First-principles data

At the r²SCAN level, YScZr₂N₄ in P4/mmm, no. 123 shows a formation energy per atom of -2.00 eV per atom.